crystal; symmetry; experiment; theory; remark; result
Li2MnFe2O5; C2; -; r2SCAN; -; "ρ_calc 3.87 g/cm³; decomposition energy ΔEd (compound minus competing phases) 26 meV/atom; E_coh 4.90 eV per atom"
2H-molybdenum disulphide; No. 194; -; r2SCAN+D4; -; exfoliation energy (E_exf) 20.1 meV Å⁻²
Li₂AcSi₂; No. 139; -; r2SCAN; -; formation enthalpy -0.50 eV per atom
anti-Ruddlesden-Popper Ca4Sb2O; I4/mmm; -; an optimally tuned hybrid with spin-orbit coupling; -; calculated band gap 1.68 eV
aluminum metaborate; No. 5; -; r2SCAN; -; "ρ_calc 2.43 g/cm³; decomposition energy ΔEd (compound minus competing phases) 59 meV/atom; E_coh 6.62 eV per atom"
Cs₂Tl₅SbF₁₀; No. 8; -; r2SCAN+rVV10; -; volume 22.0 Å³/atom
ReSiB; I4mm; -; r2SCAN; -; "ρ_calc 11.40 g/cm³; decomposition energy ΔEd (compound minus competing phases) 302 meV/atom; E_coh 6.25 eV per atom; N(EF) 0.07 per eV per atom"
BaYCuFeO₅; No. 129; -; r2SCAN; -; volume 12.7 Å³/atom
Mn4F13; P1; -; r2SCAN+rVV10; -; net magnetic moment μ 0.88 Bohr magnetons per atom
Cs2YF6; Fm-3m; -; r2SCAN; -; "maximum local magnetic moment 0.16 μB; μ_0M_s 0.06 T; magnitude of the spin polarisation P at the Fermi energy 100 %; min(E_non-FM) − EFM 2 meV per magnetic atom"
Ba6Cr5SiO16; Pmn21; -; r2SCAN+U; -; formation enthalpy -2.79 eV per atom
KLaO₂; No. 166; -; r2SCAN; -; net magnetic moment μ 0.00 Bohr magnetons per atom
LuPt₂; No. 227; -; PBE; -; formation enthalpy -1.06 eV per atom
Zr₂Ni₁₂P₇; No. 174; -; r2SCAN; -; net magnetic moment μ 0.00 Bohr magnetons per atom
potassium tetrachloromanganate(II); No. 227; -; r2SCAN+U+rVV10; -; "ρ_calc 2.18 g/cm³; decomposition energy ΔEd (compound minus competing phases) 78 meV/atom"
Na₃GaTeO₆; No. 5; -; r2SCAN; -; net magnetic moment μ 0.00 Bohr magnetons per atom
Ca3Mn2CoSi3; C2/m; -; r2SCAN; -; "maximum local magnetic moment 3.66 μB; μ_0M_s 0.00 T; magnitude of the spin polarisation P at the Fermi energy 0.0 %"
Cs₂KSbBr₆; No. 225; -; HSEsol; -; net magnetic moment μ 0.00 Bohr magnetons per atom
LiNi₂O₄; No. 91; -; r2SCAN+U; -; formation enthalpy -1.22 eV per atom
Cs2AuAs; Cmcm; -; PBE; -; volume 38.7 Å³/atom
polonium dioxide; No. 225; formation enthalpy -60 kcal/mol (298 K); r2SCANh; -; formation enthalpy -0.96 eV per atom
lithium strontium vanadate; No. 159; -; r2SCAN; -; volume 13.6 Å³/atom
NiThO3; Pm-3m; -; r2SCAN+U+rVV10; -; net magnetic moment μ 0.00 Bohr magnetons per atom
calcite CaCO3; R-3c; shear modulus 32 GPa (calcite, 298 K, polycrystalline average), Young's modulus 88.3 GPa (polycrystal, compacted powder, extrapolated to zero porosity, four-point beam bending); PBE; -; "G 32 GPa; Young's modulus (Y) 83 GPa"
Mn3TeI4; R3m; -; r2SCAN+U+rVV10; -; formation enthalpy -0.64 eV per atom
KNa₂In₂Bi₃; No. 63; -; r2SCAN+rVV10; -; volume 32.4 Å³/atom
EuTmCuTe₃; No. 63; -; PBE; 4f moments left out; net magnetic moment μ 1.17 Bohr magnetons per atom
Ti₃Fe₂BeGe₃; No. 59; -; r2SCAN+rVV10; -; "ρ_calc 6.38 g/cm³; E_coh 5.01 eV per atom; N(EF) 0.48 per eV per atom"
V₅F₁₇; No. 12; -; r2SCAN+U; the magnetic order is undecided; "maximum local magnetic moment 1.54 μB; μ_0M_s 0.24 T"
BaBeSi₂O₆; No. 14; -; r2SCAN; -; "ρ_calc 3.83 g/cm³; decomposition energy ΔEd (compound minus competing phases) 55 meV/atom; E_coh 6.33 eV per atom"
Ti2TcGa; Fm-3m; -; r2SCAN; -; volume 15.1 Å³/atom
YCu₃Al₄O₁₂; No. 2; -; r2SCAN; -; compression modulus 227 GPa